DFT results

At the PBEsol level, the (1 0 1) facet of ScTi4Mn2 in I4/mmm shows a work function φ of 3.61 eV. At the r2SCAN level, the (0 0 1) facet of Tb2Er2Fe2NiCuC4 in P-4m2 shows a work function φ of 1.95 eV. At the r2SCAN level, the (0001) facet of Co9Si in R-3m shows a work function φ of 4.74 eV. At the r²SCAN+rVV10 level, the (1 1 1) facet of Fe3Ge in Pm-3m shows a work function φ of 4.72 eV. According to r2SCAN, the (1 1 0) facet of MnCo3 in Fm-3m has a work function φ of 4.90 eV. At the PBEsol level, the (1 2 1) facet of Ni9Ge in P4/m shows a work function φ of 5.17 eV. At the r2SCAN level, the (01-12) surface of Hf3C2N in P-3m1 shows a work function φ of 2.98 eV. According to r2SCAN, the (0 0 1) facet of CuV12O30 in C2/m has a work function φ of 5.24 eV. According to r2SCAN, the (11-23) facet of ZrB2P2 in P-6m2 has a work function φ of 4.67 eV. According to r2SCAN, the (0 0 1) facet of Zr2ZnN in Cmcm has a work function φ of 3.44 eV. According to r2SCAN, the (1 0 5) facet of Mn4Cu in I4/mmm has a work function φ of 4.32 eV. According to r2SCAN, the (1 1 0) facet of NbV2Mn6 in I4/mmm has a work function φ of 4.44 eV. According to r2SCAN, the (2 1 0) facet of HfNiSi in Pnma (no spin) has a work function φ of 4.36 eV. According to r2SCAN, the (0 0 1) facet of ZrReSi in P4/nmm has a work function φ of 3.21 eV. At the r2SCAN level, the (1 1 2) facet of Co3Ni4Pt in P4/mmm shows a work function φ of 5.00 eV. At the r2SCAN level, the (10-12) facet of CrAs (chromium arsenide) in P63/mmc shows a work function φ of 4.62 eV.